Calculated properties

[LDA on r²SCAN+rVV10 geometries] (001)-cut slab of θ-Al₂O₃ (C2/m) with 6 cationic layers and vacuum on both sides, 11.8 × 2.9 × 5.6 Å cell setting, 2×1 lateral supercell, uptake of 2 H₂O per 34 Å² of each surface (remark: not checked against measurements): excess energy over the bulk corundum-type α phase (space group R3̄c) and isolated H₂O at 0 K = 50.0 meV per cation, energy of the crystal that it was cut from relative to the bulk α (corundum, R-3c) phase = 127.8 meV per cation